First-principles data

compound & space group & case & method & remark & result \\
\hline
tetragonal gadolinium hafnium germanide GdHf$_2$Ge$_2$ & I4/mmm & - & PET-OMat-S (machine-learned potential) & - & Voigt–Reuss–Hill shear modulus 35.40 GPa; modulus of elasticity (Hill average) 93.75 GPa; C$_{11}$ 104.2 GPa; C$_{12}$ 73.42 GPa; C$_{13}$ 71.16 GPa; C$_{33}$ 181.7 GPa \\
Ru2PtNi & P3m1 & -0.5% biaxial strain in the (0001) plane & DFT-r2SCAN & - & average Fermi velocity 3.325 10⁵ m/s; strain energy per atom 1.192 meV/atom; mean in-plane stress σ$_∥$ (positive = tensile) -2.588 GPa \\
tetragonal BeSeO$_4$ & I-4 & - & DFT (LDA) & - & calculated min. direct gap 4.333 eV \\
TaVNbCN2 & Amm2 & - & DFT-r2SCAN & - & largest Ta–ligand distance in the first coordination shell 2.180 Å \\
tetragonal WSi2 & I4/mmm & -1.5% biaxial strain in the (001) plane & DFT (LDA) & - & near-Fermi-level density of states (DOS, window half-width ≈ 0.2 eV) 0.094 states/eV per atom \\
monoclinic S & C2/m & - & PBE+rVV10L & doubtful: the k-mesh, or the interpolation on it, may be too coarse & near-Fermi-level density of states (DOS, window half-width ≈ 0.2 eV) 0.163 states/eV per atom; average Fermi velocity 5.738 10⁵ m/s \\
hexagonal titanium nitride TiN & P6$_3$/mmc & fixed ZrN cell & DFT-r2SCAN & - & near-Fermi-level density of states (DOS, window half-width ≈ 0.2 eV) 0.485 states/eV per atom \\
rhombohedral Ga$_7$P$_6$As & R3m & - & GFN1-xTB (tight binding) & - & compression modulus 67 GPa \\